First-principles data

* amorphous SiO2 with 4.1 OH per nm², reaction O-H* + Ru(dmbd)(CO)3 → O-Ru(CO)3(dmbd·H)* (Ru(dmbd)(CO)3 = tricarbonyl(2,3-dimethylbutadiene)ruthenium) at a full inhibitor layer of acetic acid (bound by AcOH + OH* → C2H3O2* + H2O; 3.4 per nm²), 1.45 nm² cell, gas at 10 Pa: transition-state theory on rev-vdW-DF2//r2SCAN+rVV10 (remark: not checked against measurements; one patch of a glass that a learned potential made; the slab has a lower form; with estimated vibrations) log10 of the net rate per site in s⁻¹ at 150 °C, for this reaction in the absence of competing ones -26.5, log10 of the net rate per site in s⁻¹ at 250 °C, for this reaction in the absence of competing ones -21.6, log10 of the net rate per site in s⁻¹ at 350 °C, for this reaction in the absence of competing ones -18.2